DFT results

According to v2-sregTM, Eu10MgCd in I4/mmm has a near-Fermi-level density of states (DOS, window half-width ≈ 0.4 eV) of 3.541 states/eV per atom, a spin polarization near the Fermi level of 74.60 % and a maximum site-projected spin moment of 6.704 μB.

At the HSE06 hybrid DFT level, LuScBiTe in P1 shows a near-Fermi-level density of states (DOS, window half-width ≈ 0.4 eV) of 0.423 states/eV per atom and an alloy formation enthalpy from the R-3m parent compounds Sc2BiTe and Lu2BiTe of 3.247 meV per atom.

According to WC, SnGe2C in Pmm2 has a near-Fermi-level density of states (DOS, window half-width ≈ 0.4 eV) of 0.293 states/eV per atom.

At the HSE06 hybrid DFT level, In2Sc3P3N2 in C2/m shows a near-Fermi-level density of states (DOS, window half-width ≈ 0.4 eV) of 0.115 states/eV per atom.

According to HSE12, YSc2Rh3Ni6 in C2/m (remark: doubtful: it relaxed to a cell whose proportions differ from the given one's by over 8%) has a near-Fermi-level density of states (DOS, window half-width ≈ 0.4 eV) of 0.239 states/eV per atom, a spin polarization near the Fermi level of -23.99 %, a maximum site-projected spin moment of 0.851 μB and an alloy formation enthalpy from the P4/mmm parent compounds ScRhNi2 and YRhNi2 of 7.542 meV per atom.

According to DFT-LDA, Nb8AsP7 in Cmm2 (at 3 GPa) has a near-Fermi-level density of states (DOS, window half-width ≈ 0.4 eV) of 0.274 states/eV per atom.

According to LDA (VWN), BaCdAu2Ag in F222 has a near-Fermi-level density of states (DOS, window half-width ≈ 0.4 eV) of 0.405 states/eV per atom.

According to DFT (PBEsol), Sc6TaNbO2 in Fm-3m has a near-Fermi-level density of states (DOS, window half-width ≈ 0.4 eV) of 1.071 states/eV per atom, a shear modulus (VRH average) of 56.64 GPa, an E_Hill of 145.9 GPa, a highest zone-center phonon frequency of the computed cell of 421.1 1/cm, an alloy formation enthalpy from the Pm-3m parent compounds Sc3NbO and Sc3TaO of -0.341 meV per atom and a Poisson's ratio (Voigt–Reuss–Hill average) of 0.288.